Computed values

Within DFT-r2SCAN, Ba2Mo2O5HF7 [P-1, #2] is found to have an incompressibility of 44 GPa.